SrRhSi6 [P4/mmm] by vdW-DF-cx (remark: doubtful: it includes the strain energy of another functional's geometry) -> E_f -0.36 eV/atom
TaCuGeSi [P4/nmm] by optB88-vdW -> E_f -0.15 eV/atom